## MoO<sub>2</sub>(NH)Br<sub>2</sub>(a) + H(a) → MoO<sub>2</sub>(NH)Br(a) + HBr(a) step on a β-Mo<sub>2</sub>N(001) slab with both Mo and N in the terminating layer
harmonic transition-state theory on RPBE//rev-vdW-DF2 results
remark: the program warned about an electronic state; close to its periodic image, so may depend on the cell's size; only an estimate, as no saddle converged
log10 of the reverse rate constant in s⁻¹ at 300 °C, per site at unit coverages: 5.1

## surface reaction HF* + O* → OH* + F* on the Cu(111) surface
harmonic transition-state theory on r²SCAN+rVV10//rev-vdW-DF2 results
remark: the same calculation in rev-vdW-DF2 missed its lab check on barriers
log10 of the reverse rate constant in s⁻¹ at 300 °C, per site at unit coverages: 5.3

## the reaction Ir(acac)(CO)2* → Ir(CH3C(O)CC(CH3)O)(CO)2* + H* on Ir(111) precovered with 5.6 CO per nm², 1.61 nm² cell, acac: acetylacetonate
harmonic transition-state theory on RPBE//rev-vdW-DF2 results
log10 of the reverse rate constant in s⁻¹ at 300 °C, per site at unit coverages: -2.8
log10(s<sub>r</sub>) at 300 °C, with s<sub>r</sub> the reactive sticking coefficient without blocking by the layer: -28.3

## the reaction Si2H6* → SiH3SiH2* + H* on Rh(111) precovered with 1.9 acac per nm², 1.57 nm² cell, acac: acetylacetonate
harmonic transition-state theory on optB88-vdW//rev-vdW-DF2 results
remark: the same calculation in rev-vdW-DF2 missed its lab check on clean surfaces' barriers; a bond is so stretched that an adsorbate may be little more than its pieces; an adsorbed state may be short-lived; the saddle is mainly another motion than the bond's breaking
log10 of the reverse rate constant in s⁻¹ at 300 °C, per site at unit coverages: -23.6

## reaction of adsorbed RuCl(CO)<sub>3</sub> with adsorbed AlH<sub>3</sub>Cl to form adsorbed RuHCl(CO)<sub>3</sub> and AlH<sub>2</sub>Cl on Ru(0001)
harmonic transition-state theory on r²SCAN+rVV10//rev-vdW-DF2 results
remark: the same calculation in rev-vdW-DF2 missed its lab check on barriers; a ligand is bound by another atom than usual; only an estimate, as no saddle converged
log10 of the reverse rate constant in s⁻¹ at 300 °C, per site at unit coverages: 7.3

## breakup of surface-bound SiH<sub>3</sub>OCH(CH<sub>3</sub>)<sub>2</sub> into surface-bound SiH<sub>2</sub>OCH(CH<sub>3</sub>)<sub>2</sub> and H fragments on (021)-oriented, Si-terminated C49 TiSi<sub>2</sub> (crystal axes chosen so that a < c < b)
harmonic transition-state theory on RPBE//rev-vdW-DF2 results
remark: the barrier may be too low, as DFT didn't follow the whole path
log10 of the reverse rate constant in s⁻¹ at 300 °C, per site at unit coverages: 3.7
log10 of the fraction of gas-phase collisions with the surface that lead to reaction at 300 °C: -9.3

## dissociation of adsorbed TiI<sub>2</sub> into adsorbed TiI and an adsorbed I atom on Al-terminated γ-TiAl(110)
harmonic transition-state theory on RPBE//rev-vdW-DF2 results
log10 of the reverse rate constant in s⁻¹ at 300 °C, per site at unit coverages: 9.8

## SiH<sub>3</sub>SiH<sub>2</sub>SiH<sub>2</sub>(ads) → SiH<sub>2</sub>SiH<sub>2</sub>(ads) + SiH<sub>3</sub>(ads) on hexagonal MoSi<sub>2</sub>(10-11) (Si termination)
harmonic transition-state theory on optB88-vdW//rev-vdW-DF2 results
remark: the same calculation in rev-vdW-DF2 missed its lab check on barriers; only an estimate, as no saddle converged; further bonds break past the saddle
log10 of the reverse rate constant in s⁻¹ at 300 °C, per site at unit coverages: -0.4

## the reaction MoBr4* + SiCl3* → MoBr3* + SiBrCl3* on Si-terminated Mo3Si(110)
harmonic transition-state theory on optB88-vdW//rev-vdW-DF2 results
remark: the same calculation in rev-vdW-DF2 missed its lab check on barriers; an adsorbed state has a lower form, perhaps behind a barrier; a lower minimum than the products' lies just after the saddle
log10 of the reverse rate constant in s⁻¹ at 300 °C, per site at unit coverages: 11.1

## conversion of adsorbed CH<sub>3</sub>OH and adsorbed oxygen into adsorbed CH<sub>3</sub>O and adsorbed OH on Mo(321)
harmonic transition-state theory on r²SCAN+rVV10//rev-vdW-DF2 results
remark: the same calculation in rev-vdW-DF2 missed its lab check on barriers; no saddle was found on the path
log10 of the reverse rate constant in s⁻¹ at 300 °C, per site at unit coverages: 4.0

## cleavage of hydrogen from surface-bound SiHCH3, with SiCH3 and H both staying adsorbed, on TaSi2(10-12) terminated by silicon
harmonic transition-state theory on RPBE//rev-vdW-DF2 results
log10 of the reverse rate constant in s⁻¹ at 300 °C, per site at unit coverages: 11.1

## BN* → B* + N* on Si-terminated NiSi<sub>2</sub>(111)
harmonic transition-state theory on RPBE//rev-vdW-DF2 results
remark: the surface itself rearranges; a lower minimum than the products' lies just after the saddle
log10 of the reverse rate constant in s⁻¹ at 300 °C, per site at unit coverages: 10.1